compound & system & theory & remark & barrier to hop into a neighbouring Ti vacancy [eV] \\
\hline
Ga substituting for Ti in amorphous Ti$_{35}$Al$_{15}$N$_{50}$ & sample mean, one value per site & PBEsol on r²SCAN geometries & not checked against measurements; a learned potential made the glass; some hops don't start from their lowest state; only 2 sites gave a value; sites were chosen for an easy hop of the host's atom & 0.39 \\
Ge on Ti's site in amorphous Ti35Al15N50 & mean over sites & PBEsol on r²SCAN geometries & not checked against measurements; a learned potential made the glass; some hops don't start from their lowest state; sites were chosen for an easy hop of the host's atom & 0.41 \\